First-principles data

| Crystal | System | Theory | Remark | min E_seg vs. substitutional solute in bulk Mo (E_seg < 0: segregation favored) [eV] |
|---|---|---|---|---|
| tantalum at the Σ9 (221)[1-10] symmetric tilt grain boundary in bcc molybdenum | 1 solute atom per 0.89 nm² | RPBE | the same calculation in r2SCAN missed its lab check | -0.34 |